| Compound | Space group | Functional | Formation energy from the elements [eV atom⁻¹] |
|---|---|---|---|
| Au2CdSiSe4 | I-42m | HSE06 hybrid DFT | -0.31 |